We ran r²SCAN on Mg2PdZn2 (space group C2/c) and found that its N_4d(E_F) of Pd in states/(eV·Pd atom) is 0.12 and its N_3d(E_F) of Zn in states/(eV·Zn atom) is 0.006. When SrAgGaGe2 (space group I-4m2) is calculated with r²SCAN, the N_4d(E_F) of Sr in states/(eV·Sr atom) is 0.13, the N_4d(E_F) of Ag in states/(eV·Ag atom) is 0.042, the N_4s(E_F) of Ga in states/(eV·Ga atom) is 0.094, the N_4p(E_F) of Ga in states/(eV·Ga atom) is 0.11, the N_4s(E_F) of Ge in states/(eV·Ge atom) is 0.029 and the N_4p(E_F) of Ge in states/(eV·Ge atom) is 0.19. We ran r2SCAN+rVV10 on KCuSe3 (space group C2/c) and found that its N_3d(E_F) of Cu in states/(eV·Cu atom) is 0.15 and its N_4p(E_F) of Se in states/(eV·Se atom) is 0.26. We ran r²SCAN on HfNi3Zn9 (space group C2/m) and found that its N_5d(E_F) of Hf in states/(eV·Hf atom) is 1.18, its N_3d(E_F) of Ni in states/(eV·Ni atom) is 0.45 and its N_3d(E_F) of Zn in states/(eV·Zn atom) is 0.009.